First-principles data

amorphous form of InGaZnO₄, O atom (neighbours Ga at 1.82 Å (which has 4 O), Zn at 1.97 Å (3 O), In at 2.09 Å (5 O); 2.41 Å from the defect) at an O vacancy (charge 0; the missing O was bonded to 1 In, 1 Ga and 1 Zn; nearest metals Zn at 1.7 Å, Ga at 1.7 Å, In at 2.5 Å, Ga at 2.6 Å and In at 2.9 Å), broadening = 1 eV, energy calibrated to expt. ZnO peak
functional: r²SCAN with a full core hole
remark: not checked against measurements; a learned potential made the glass; includes a lasting rearrangement of the glass
O K-edge XANES peak height (absolute cross section, peak 1 of 2): 1.19 Mb
σ_abs at O K-edge peak 2 of 2: 0.44 Mb